Computed values

Task: estimate the r²SCAN+rVV10 result for a shorted capacitor of wurtzite AlN (0001) between MoO2-ended SrMoO3(001) electrodes (8 cation planes thick, cubic perovskite SrMoO3 strained to fit the film, single domain, planes counted from the interface that the polarization points away from) (remark: not checked against measurements; an electrode reconstructed; an interface reacted).
Answer: PDOS of cation plane 1 at the Fermi level 0.0090 per eV per cation, PDOS of cation plane 2 at the Fermi level 0.00060 per eV per cation, PDOS of cation plane 3 at the Fermi level 6e-05 per eV per cation, PDOS of cation plane 4 at the Fermi level 9.5e-06 per eV per cation, PDOS of cation plane 5 at the Fermi level 1.7e-05 per eV per cation and PDOS of cation plane 6 at the Fermi level 0.00015 per eV per cation

Task: estimate the LAK on r²SCAN geometries result for an In atom (bonded to 6 O at 2.11 to 2.37 Å) in amorphous In-Ga-Zn-O (In:Ga:Zn = 5:1:3) (defect-free, quenched sample 1) (remark: such values missed their lab check, which had only other elements; a learned potential made the glass).
Answer: nuclear quadrupole interaction constant C_Q(¹¹⁵In) 217 MHz

Q: What does r²SCAN+rVV10 give for the reaction HfI4 → HfI3* + I* at a full inhibitor layer of acetic acid (bound by AcOH → C2H3O2* + ½ H2; 7.6 per nm²) on clean Ru(0001) (1.57 nm² cell) (remark: not checked against measurements; the inhibitors move aside, over an unknown barrier)?
A: The ΔE, separated reactants → adsorbed products is -1.26 eV.

Task: estimate the RPBE//r²SCAN+rVV10 result for the etch step (*Ge)2(*SiH)SiH + HCl(g) → (*Ge)(*SiH)SiHCl + *GeH (HCl breaking the Si-Ge back bond; Ge in place of two of the site's Si neighbours) on Si(100)-(2×1), with one H on each dimer atom (1.18 nm² cell) (remark: not checked against measurements).
Answer: adsorption energy of the unreacted molecule (negative = exothermic) 0.14 eV and ΔE from the separated reactants to the product 0.31 eV